Simulation summary

crystal & case & functional & nearest-neighbour distance d$_{NN}$ of I (neighbour: Ge), charge +2 [Å] & iodine displacement from the lattice site in the +2 charge state [Å] & nearest-neighbour distance d$_{NN}$ of I (neighbour: Ge), charge +1 [Å] & iodine displacement from the lattice site in the +1 charge state [Å] & nearest-neighbour distance d$_{NN}$ of I (neighbour: Ge), charge 0 [Å] & iodine displacement from the lattice site in the 0 charge state [Å] \\
\hline
Ge (germanium) & substitutional iodine atom (I$_{\mathrm{Ge}}$) & r²SCAN & 2.79 & 0.09 & 2.79 & 0.07 & 2.74 & 0.93 \\